r2SCAN meta-GGA gives MnCoIrGa (F-43m) an unscreened free-carrier plasma energy ħω_p of 3.96 eV, an energy of the lowest-lying plasmon of 15.43 eV, a solar absorptance α_s (opaque) of 47 %, a daylight transmission at 10 nm thickness of 19 % and an average interband contribution to Im(ε) in the 800–2500 nm range of 21.